Computed values

LDA predicts that the Ir-Ru compound Ir5Ru3 (space group P4/mmm) (remark: doubtful) has a density of states within about 0.2 eV of the Fermi energy of 0.903 states/eV per atom. MS-B86bl predicts that the Y-Sc-Sn compound YScSn2 (space group Amm2) has a density of states within about 0.2 eV of the Fermi energy of 0.559 states/eV per atom and a mean Fermi speed of 4.524 10⁵ m/s. PBEsol predicts that Ba2ScZrO6 (barium scandium zirconium oxide) (space group C2/m) (on the lattice of Ba2YZrO6) has a density of states within about 0.2 eV of the Fermi energy of 0.707 states/eV per atom. HSE06 gives VP2 (space group C2/m) (-0.8% uniaxial strain along [001]) a density of states within about 0.2 eV of the Fermi energy of 0.056 states/eV per atom, a total energy per atom referenced to zero strain of 0.976 meV atom⁻¹ and a uniaxial stress (+ tensile, − compressive) of -2.961 GPa. TM predicts that the Ba-Cu-Zn-Sn compound BaCuZnSn (space group R3m) (on the lattice of BaCuZnAl) has a density of states within about 0.2 eV of the Fermi energy of 0.596 states/eV per atom and a mean Fermi speed of 4.343 10⁵ m/s. HSE06 predicts that 1T-palladium diselenide has a density of states within about 0.2 eV of the Fermi energy of 0.293 states/eV per atom and a mean Fermi speed of 4.919 10⁵ m/s. PBEsol+SOC gives the La-Ag-Pd-Au compound LaAgPdAu (space group Pmmm) a density of states within about 0.2 eV of the Fermi energy of 0.463 states/eV per atom and a mean Fermi speed of 5.929 10⁵ m/s. SG4 gives V-phase Sc2AlSi2 (remark: doubtful) a density of states within about 0.2 eV of the Fermi energy of 0.329 states/eV per atom. HISS predicts that MoNbCN (space group P2_1/m) has a density of states within about 0.2 eV of the Fermi energy of 0.273 states/eV per atom. rVV10 predicts that the Sr-Cu-Zn compound Sr2CuZn (space group R3m) (+2.4% uniaxial strain along [11-20]) has a density of states within about 0.2 eV of the Fermi energy of 0.668 states/eV per atom and a mean Fermi speed of 4.996 10⁵ m/s. mBEEF gives the W-Pt-Ni compound WPt2Ni2 (space group C2/m) a density of states within about 0.2 eV of the Fermi energy of 0.697 states/eV per atom. r²SCAN predicts that the Co-Cu-In compound CoCu2In (space group P4/mmm) (remark: doubtful: the run may have ended in a false, metastable or unconverged electronic or spin state) has a density of states within about 0.2 eV of the Fermi energy of 0.423 states/eV per atom, a mean Fermi speed of 3.924 10⁵ m/s, a free-carrier plasma energy averaged over all directions of 3.885 eV, a basal-plane Drude plasma energy ħω_p of 4.304 eV, a ħω_p,c of 2.869 eV and a direction-averaged ρλ of 15.76 10⁻¹⁶ Ω m². PBEsol gives L12 TaIr3 (at 4 GPa) a density of states within about 0.2 eV of the Fermi energy of 0.355 states/eV per atom and a mean Fermi speed of 6.214 10⁵ m/s. vdW-DF-C09 predicts that the Mg-Pd-In compound Mg4Pd3In (space group P4/mmm) has a density of states within about 0.2 eV of the Fermi energy of 0.349 states/eV per atom. r²SCAN gives AuGeP (space group R3m) a density of states within about 0.2 eV of the Fermi energy of 0.314 states/eV per atom and a mean Fermi speed of 10.28 10⁵ m/s. SCAN predicts that AgCuAl2 (space group I-4m2) has a density of states within about 0.2 eV of the Fermi energy of 0.338 states/eV per atom and a mean Fermi speed of 9.821 10⁵ m/s. PBEsol predicts that SrCa2LaNi (space group P4/mmm) (-1.5% biaxial strain in the (100) plane) has a density of states within about 0.2 eV of the Fermi energy of 0.790 states/eV per atom, a total energy per atom referenced to zero strain of 3.236 meV atom⁻¹ and a mean biaxial stress (tension positive) of -1.053 GPa. r²SCAN predicts that ordered Sn0.6Si0.4 (space group R-3m) has a density of states within about 0.2 eV of the Fermi energy of 0.029 states/eV per atom. r²SCAN gives VMoSi3Ge (space group Cm) (+4.5% biaxial strain in the (100) plane, other dimensions held) a density of states within about 0.2 eV of the Fermi energy of 0.371 states/eV per atom, a total energy per atom referenced to zero strain of 67.89 meV atom⁻¹ and a mean biaxial stress (tension positive) of 16.13 GPa. HSEsol predicts that NbZr2C (niobium zirconium carbide) (space group Cmcm) (+3% biaxial strain in the (010) plane) has a density of states within about 0.2 eV of the Fermi energy of 0.714 states/eV per atom, a total energy per atom referenced to zero strain of 26.11 meV atom⁻¹ and a mean biaxial stress (tension positive) of 7.965 GPa. LDA predicts that PtNO2F6 (space group Cmmm) has a density of states within about 0.2 eV of the Fermi energy of 0.713 states/eV per atom, a spin polarisation of the electronic states near the Fermi level of -66.46 % and a highest spin moment of any atom of 0.491 μ_B. rSCAN gives ordered Sn0.25Si0.25Ge0.5 (space group R3m) a density of states within about 0.2 eV of the Fermi energy of 0.022 states/eV per atom. LDA gives Ti4MoCu3 (space group P4/mmm) a density of states within about 0.2 eV of the Fermi energy of 1.266 states/eV per atom, a spin polarisation of the electronic states near the Fermi level of -0.88 % and a highest spin moment of any atom of 0.377 μ_B. PBEsol predicts that SrCu3O4 (strontium copper oxide) (space group Cmmm) (-0.5% uniaxial strain along [010]) has a density of states within about 0.2 eV of the Fermi energy of 0.319 states/eV per atom, a spin polarisation of the electronic states near the Fermi level of 0.23 % and a highest spin moment of any atom of 0.168 μ_B. MS-PBEl gives TaMoVCrC2 (space group P4mm) a density of states within about 0.2 eV of the Fermi energy of 0.506 states/eV per atom. r²SCAN+D3(BJ) predicts that the Nb-Pd compound Nb5Pd (space group Cmmm) (+2% biaxial strain in the (010) plane, other dimensions held) has a density of states within about 0.2 eV of the Fermi energy of 0.856 states/eV per atom, a total energy per atom referenced to zero strain of 17.05 meV atom⁻¹ and a mean biaxial stress (tension positive) of 7.620 GPa. PBEsol predicts that Co2AlGe2 (cobalt aluminum germanide) (space group P-3m1) (+2% biaxial strain in the (0001) plane) has a density of states within about 0.2 eV of the Fermi energy of 0.371 states/eV per atom, a total energy per atom referenced to zero strain of 8.336 meV atom⁻¹ and a mean biaxial stress (tension positive) of 4.835 GPa. TM predicts that SrAg2PbS4 (space group I-42m) (+1.5% uniaxial strain along [100], other dimensions held) has a density of states within about 0.2 eV of the Fermi energy of 0.580 states/eV per atom. HSE06 gives Lu2AsBi (space group R-3m) a density of states within about 0.2 eV of the Fermi energy of 0.116 states/eV per atom, a Hill shear modulus of 47.19 GPa, a Young's modulus (Voigt–Reuss–Hill average) of 115.6 GPa, a c11 of 125.6 GPa, a c12 of 34.23 GPa and a c13 of 47.20 GPa. OFR2 gives Ca2Mg3Zn (space group R-3m) a density of states within about 0.2 eV of the Fermi energy of 0.646 states/eV per atom. PBEsol predicts that the Pt-Al compound Pt3Al (space group P-6m2) has a density of states within about 0.2 eV of the Fermi energy of 0.484 states/eV per atom, a free-carrier plasma energy averaged over all directions of 6.394 eV, a basal-plane Drude plasma energy ħω_p of 7.006 eV, a ħω_p,c of 4.951 eV, a direction-averaged ρλ of 8.808 10⁻¹⁶ Ω m² and a basal-plane resistivity scaling figure of merit (ρ0λ) of 7.071 10⁻¹⁶ Ω m². PBEsol predicts that TaWMoC3 (tantalum tungsten molybdenum carbide) (space group R3) has a density of states within about 0.2 eV of the Fermi energy of 0.456 states/eV per atom, a Hill shear modulus of 223.0 GPa, a Young's modulus (Voigt–Reuss–Hill average) of 554.7 GPa, a c11 of 608.3 GPa, a c12 of 238.7 GPa and a c13 of 175.2 GPa.